Formula, Space group, Functional, Result
Pt2PdHf, P4/mmm, DFT (r2SCAN), nearest neighbours (Hf–Pt) 2.82 Å; nearest neighbours (Pd–Pt) 2.82 Å
Ga5ZnAg6, C2/m, DFT (r2SCAN), nearest neighbours (Ag–Ga) 2.75 Å; nearest neighbours (Ag–Zn) 2.76 Å
Al3Zn2Mg2, C2/m, DFT (r2SCAN), nearest neighbours (Zn–Zn) 2.44 Å; nearest neighbours (Zn–Al) 2.56 Å; nearest neighbours (Mg–Zn) 2.70 Å
Al7Pd4Ca3, C2/m, DFT (r2SCAN), nearest neighbours (Pd–Al) 2.52 Å; nearest neighbours (Ca–Pd) 2.95 Å
YBr4, C2/m, r²SCAN+rVV10, nearest neighbours (Br–Br) 2.30 Å; nearest neighbours (Y–Br) 2.78 Å
GdLaRb2O4, P-3m1, DFT (r2SCAN), nearest neighbours (Gd–O) 2.38 Å; nearest neighbours (La–O) 2.44 Å; nearest neighbours (Rb–O) 2.96 Å
NiCo5Mg2B2, P4/mbm, DFT (r2SCAN), nearest neighbours (Co–B) 2.03 Å; nearest neighbours (Co–Ni) 2.42 Å; nearest neighbours (Mg–B) 2.44 Å
Zn3CoSc4, P4/mmm, DFT (r2SCAN), nearest neighbours (Sc–Co) 2.76 Å; nearest neighbours (Sc–Zn) 2.87 Å
NpZn2KCl8, R-3, r²SCAN+U, nearest neighbours (Zn–Cl) 2.18 Å; nearest neighbours (Np–Cl) 2.77 Å; nearest neighbours (K–Cl) 3.69 Å
NbNaF5, C2/c, DFT (r2SCAN), nearest neighbours (Nb–F) 1.91 Å; nearest neighbours (Na–F) 2.25 Å
C11H18O3S2, P21, r²SCAN+rVV10, nearest neighbours (C–H) 1.09 Å; nearest neighbours (C–O) 1.42 Å; nearest neighbours (C–S) 1.81 Å
NiEuGe2, Cmcm, DFT (r2SCAN), nearest neighbours (Ni–Ge) 2.33 Å; nearest neighbours (Eu–Ge) 3.17 Å
Ca3Ir2Ge3, Cmcm, DFT (r2SCAN), nearest neighbours (Ir–Ge) 2.46 Å; nearest neighbours (Ca–Ge) 3.02 Å; nearest neighbours (Ca–Ir) 3.08 Å
Y2NiPt3Al2, P3m1, DFT (r2SCAN), nearest neighbours (Ni–Al) 2.55 Å; nearest neighbours (Pt–Al) 2.55 Å; nearest neighbours (Y–Pt) 2.88 Å; nearest neighbours (Y–Ni) 2.92 Å
InSr8, I4/mmm, DFT (r2SCAN), nearest neighbours (Sr–Sr) 3.79 Å; nearest neighbours (Sr–In) 3.93 Å
Co2Ni5Cu, Immm, DFT (r2SCAN), nearest neighbours (Co–Ni) 2.32 Å; nearest neighbours (Cu–Cu) 2.43 Å
(NH4)2SrFe(CN)6, P2_1/c, r²SCAN+rVV10, nearest neighbours (N–H) 1.03 Å; nearest neighbours (C–N) 1.17 Å; nearest neighbours (Fe–C) 1.86 Å; nearest neighbours (Sr–N) 2.58 Å
Zn2Cu6Ge, P-1, DFT (r2SCAN), nearest neighbours (Cu–Zn) 2.53 Å; nearest neighbours (Cu–Cu) 2.55 Å; nearest neighbours (Cu–Ge) 2.58 Å
Ba2Zn3In2, C2/m, DFT (r2SCAN), nearest neighbours (Zn–Zn) 2.48 Å; nearest neighbours (Zn–In) 2.81 Å; nearest neighbours (Ba–Zn) 3.53 Å
FeNbP, P2_1/m, DFT (r2SCAN), nearest neighbours (Fe–P) 2.20 Å; nearest neighbours (Nb–P) 2.49 Å
InZn5Ba6, Cmmm, DFT (r2SCAN), nearest neighbours (Ba–Zn) 3.51 Å; nearest neighbours (Ba–In) 3.61 Å
GaAuTe2, P1, r²SCAN+rVV10, nearest neighbours (Au–Ga) 2.50 Å; nearest neighbours (Ga–Te) 2.58 Å
Rh4La2Ge3, Cmce, DFT (r2SCAN), nearest neighbours (Rh–Ge) 2.50 Å; nearest neighbours (La–Rh) 2.86 Å
AgSr2N, R3m, r²SCAN+rVV10, nearest neighbours (Sr–N) 2.59 Å; nearest neighbours (Sr–Ag) 3.31 Å